Computed values

- Ca3PbF8 (Pm-3m): HSE theoretical minimum vertical band gap 7.092 eV
- Mg2Cd3S5 (R-3m), -2% (10-10) biaxial strain: SCAN0 theoretical minimum vertical band gap 3.399 eV
- ScPt6Zn (P4/mmm): PET-OMat-S (machine-learned potential) K0 199 GPa
- CaRh3SnGe (P-6m2): GGA-PBEsol atomic volume 18.1 Å3/atom
- Zr6WPt (I4/mmm): r²SCAN+D3(BJ)+SOC ΔEf -0.20 eV per atom
- Cs2BaSrCl6 (P4/m): HSE theoretical band gap 6.33 eV
- BeZn3S2Se2 (Amm2): GW (G0W0 from r²SCAN) theoretical band gap 3.44 eV
- Ag2Al2S3Te (C2): HSE theoretical band gap 2.63 eV
- Sr2AgCd (Amm2): rVV10 (remark: doubtful: it includes the strain energy of another functional's geometry) ΔEf -0.33 eV per atom
- matlockite-type BiOI: rev-vdW-DF2 theoretical band gap 1.49 eV [experiment: band gap = 1.89 eV]
- In4PN2Sb (Pm): HSE atomic volume 21.5 Å3/atom
- AgIn2PSe2 (I-4m2): r²SCAN cell length a 4.203 Å, unit cell dimension c 18.54 Å, theoretical density 5.339 g/cm³, mean nearest-neighbour (NN) spacing 2.594 Å
- Mn2OsSi (Pmmm), on the lattice of Mn2FeSi: PBEsol+SOC total magnetic moment per atom 0.53 μ_B/atom
- MgSc2HfO6 (R-3): QSGW theoretical minimum vertical band gap 8.187 eV
- Cs2LiInCl6 (P-3m1), +0.75% uniaxial strain parallel to [1-100]: DD-r²SCANH+SOC theoretical minimum vertical band gap 7.175 eV
- HfZrRu2Sb2 (P-4m2), -1.2% uniaxial strain along [110]: rVV10 D(E) averaged from about 0.2 eV below to about 0.2 eV above EF 1.362 states/eV per atom, energy relative to the unstrained structure 1.288 meV atom⁻¹, axial stress under uniaxial loading (tensile positive) -1.614 GPa
- In4N3P (Cm): GGA-PBEsol K0 105 GPa
- SrAg2Ge2 (I4/mmm): GGA-PBEsol D(E) averaged from about 0.2 eV below to about 0.2 eV above EF 0.303 states/eV per atom, polarization-averaged intraband plasma energy 5.486 eV, Drude ħω_p (ab-plane component) 4.918 eV, bare c-axis plasma frequency ωp,c 6.475 eV, direction-averaged ρλ 14.57 10⁻¹⁶ Ω m², ρλ perpendicular to the c-axis 17.74 10⁻¹⁶ Ω m²
- Ta2CO (P3m1): r²SCAN+D3(BJ) atomic volume 13.5 Å3/atom
- CsCl-type LiPd (Pm-3m), +1% (111) biaxial strain: DFT-LDA wavenumber of the lowest-lying optical phonon at the Brillouin zone centre (negative if imaginary) 394.9 1/cm
- CuCNO (P63mc): HSE theoretical minimum vertical band gap 3.334 eV
- GaAlN2 (P4/mmm), +1% (100) biaxial strain: rMS-RPBEl atomic volume 9.2 Å3/atom
- In7PSb6 (I-4m2): GGA-PBEsol elastic stiffness constant C44 27.49 GPa, Poisson's ratio (Voigt–Reuss–Hill average) 0.297, hardness (Vickers, empirical estimate) 3.195 GPa, longitudinal sound velocity vl (polycrystalline) 3.620 km s⁻¹, transverse acoustic velocity vT in polycrystalline form 1.945 km s⁻¹, elastic-constant Debye temperature TD 201.2 K
- Ta2ZrTiN4 (Cmmm), constrained to the Hf2ZrTiN4 lattice: r²SCAN mean nearest-neighbour (NN) spacing 2.205 Å, average distance from the Ta site to its 6 nearest neighbors 2.237 Å
- Ga7As5Sb2 (I-4m2): r²SCAN atomic volume 24.4 Å3/atom
- BaGaAlSe4 (P4/nbm): DFT-LDA (remark: doubtful) harmonic mean of the directional hole effective masses 0.577 m_0
- TaPd2 (Immm): PET-OMat-S (machine-learned potential) wavenumber of the lowest-lying optical phonon at the Brillouin zone centre (negative if imaginary) 116.6 1/cm
- YNiAuZn (R3m), +2.25% biaxial strain in the (0001) plane, other dimensions held: r²SCAN D(E) averaged from about 0.2 eV below to about 0.2 eV above EF 0.566 states/eV per atom, mean carrier speed at the Fermi energy 5.475 10⁵ m/s, energy relative to the unstrained structure 13.70 meV atom⁻¹, avg. in-plane stress (+ = tension) 4.962 GPa
- baddeleyite TiO2, +1.5% (001) biaxial strain: PET-MAD-S 1.6 (machine-learned potential) (remark: doubtful) energy relative to the unstrained structure -9.806 meV atom⁻¹, avg. in-plane stress (+ = tension) -2.685 GPa
- TiNbZn2 (P4/mmm), +1% uniaxial strain along [100]: PET-MAD-S 1.6 (machine-learned potential) wavenumber of the lowest-lying optical phonon at the Brillouin zone centre (negative if imaginary) 156.6 1/cm
- BaSr2MgSi2O8 (P-3m1): GGA-PBEsol wavenumber of the lowest-lying optical phonon at the Brillouin zone centre (negative if imaginary) 60.74 1/cm
- KIF2 (P63/mmc): HSE atomic volume 26.7 Å3/atom